crystal; symmetry; theory; remark; result
Pd2CrSe6; C2/m; r²SCAN+rVV10; -; "⟨q_Bader⟩(Pd) 0.30 e; ⟨q_Bader⟩(Cr) 1.23 e; ⟨q_Bader⟩(Se) -0.30 e"
Y2SCl4; C2/c; r²SCAN; -; cell volume per atom 23.4 Å³ per atom
orthorhombic NiFeTa4O12; Cmmm, #65; r²SCAN+U; -; "B/G ratio 2.26; longitudinal sound velocity vL 6.32 km s⁻¹; sound velocity vT (shear mode) 3.33 km s⁻¹; mean acoustic wave velocity 3.73 km s⁻¹; T_Debye 492 K; glass limit of κ_lat 1.4 W/m-K"
monoclinic Ni5P; C2/m, #12; r²SCAN; -; cell volume per atom 10.5 Å³ per atom
orthorhombic Ba6Zn2Ga; Fmmm, #69; r²SCAN+rVV10; metallic, and in good metals electrons carry most of the heat; "B/G ratio 1.64; longitudinal sound velocity vL 2.54 km s⁻¹; sound velocity vT (shear mode) 1.47 km s⁻¹; mean acoustic wave velocity 1.64 km s⁻¹; T_Debye 139 K; glass limit of κ_lat 0.25 W/m-K"
rhombohedral CaRh2PdGa4; R-3m, #166; r²SCAN; -; "absorption cross section per unit volume of a small sphere in water from 400 to 700 nm 24 μm²/μm³; absorption cross section per unit volume of a small sphere in water from 700 to 1350 nm 5.0 μm²/μm³"
monoclinic C19H12CoN4O4; Cc, #9; r²SCAN+rVV10; -; "N 2p orbital occupancy per atom 3.3; N 2p-band center vs. VBM (occupied states) -5.58 eV; H 1s orbital occupancy per atom 0.6; H 1s-band center vs. VBM (occupied states) -6.88 eV"
triclinic Na5U2Cl12; P-1, #2; r²SCAN+U; -; U local moment 2.30 μ_B
LaMgAgGa; F-43m; r²SCAN; -; "⟨q_Bader⟩(La) 1.30 e; ⟨q_Bader⟩(Mg) 1.44 e; ⟨q_Bader⟩(Ag) -1.28 e; ⟨q_Bader⟩(Ga) -1.46 e"
TlScVCl6; P-31c; r²SCAN+U+rVV10; -; cell volume per atom 27.9 Å³ per atom
hexagonal BaSb; P-62m, #189; r²SCAN+rVV10; -; "rigidity modulus 15.4 GPa; E 39.7 GPa; negative ratio of transverse to axial strain 0.29; calculated density 5.02 g/cm^3; bulk modulus −V(∂P/∂V) 31.2 GPa; universal anisotropy index A^U 0.38"
tetragonal Nb2Ir2Au; P4/mbm, #127; r²SCAN; -; ⟨ε2^inter⟩ (800–2500 nm) 37
monoclinic CuNb2O6; C2/m, #12; HSE; -; largest sphere-integrated Cu moment magnitude 0.76 μ_B
tetragonal LaPt2GaSi; P4/nmm, #129; r²SCAN; -; "absorption cross section per unit volume of a small sphere in water from 400 to 700 nm 21 μm²/μm³; absorption cross section per unit volume of a small sphere in water from 700 to 1350 nm 6.1 μm²/μm³"
cubic K2PdHgH6; Fm-3m, #225; r²SCAN; -; "K 3p orbital occupancy per atom 6.0; K 3p-band center vs. VBM (occupied states) -14.23 eV; Pd 4d orbital occupancy per atom 9.0; Pd 4d-band center vs. VBM (occupied states) -4.18 eV; Hg 5d orbital occupancy per atom 10; Hg 5d-band center vs. VBM (occupied states) -6.60 eV"
orthorhombic GdRhSi; Pnma, #62; r²SCAN; -; "Gd 5d orbital occupancy per atom 2.2; mean energy of the filled gadolinium 5d states measured from the Fermi level -2.64 eV; Gd 4f orbital occupancy per atom 7.0; mean energy of the filled gadolinium 4f states measured from the Fermi level -4.98 eV; Rh 4d orbital occupancy per atom 8.3; mean energy of the filled rhodium 4d states measured from the Fermi level -2.94 eV"
monoclinic CrGe2F6; C2/c, #15; HSE; -; calculated bandgap 3.61 eV
monoclinic Tl2VHCl6; P2_1/c, #14; r²SCAN+U+rVV10; -; CBM effective mass 6.20 m_0
hexagonal La5AuSn3; P6_3/mcm, #193; r²SCAN; -; "intraband plasma frequency 1.90 eV; r.m.s. Fermi speed 2.69 ×10⁵ m/s; ρ0 × λ 39.4 ×10⁻¹⁶ Ω m²; smallest principal plasma frequency 1.36 eV; max. plasma freq. 2.67 eV; figure of merit ρλ along the optimal transport axis 20.2 ×10⁻¹⁶ Ω m²"
monoclinic BaCo2Sn4O11; C2/c, #15; r²SCAN+U; -; magnetization M 0.00 μ_B/atom
tetragonal TiSnO4; I-4m2, #119; r²SCAN; -; in-plane (ab) electron effective mass 0.76 m_0
Tl3ScSb2Te6; C2/m; r²SCAN+rVV10; -; "⟨q_Bader⟩(Tl) 0.45 e; ⟨q_Bader⟩(Sc) 1.68 e; ⟨q_Bader⟩(Sb) 0.68 e; ⟨q_Bader⟩(Te) -0.73 e"
hexagonal Zr4GaC3; P6_3/mmc, #194; r²SCAN; -; "principal component of the electric field gradient at the gallium site -16.7 ×10²¹ V/m²; quadrupole asymmetry parameter for gallium 0.00; Ga quadrupolar coupling constant CQ (absolute value) 69.1 MHz; highest zero-field quadrupole resonance frequency of the Ga nuclei 34.6 MHz"
SrInSi; C2/m; r²SCAN; -; "lightness (L*) 72; a* 4; b* coordinate in CIELAB colour space 3; C* 5"